- GaAsP (P fraction 0.0625)–In0.125Ga0.875As0.9375P0.0625 heterointerface, pseudomorphic on GaAs(001): HSE06+SOC electron barrier from the first layer into the second -0.151 eV, hole barrier from the first layer into the second -0.0485 eV, theoretical first layer's gap 1.35 eV, theoretical second layer's gap 1.15 eV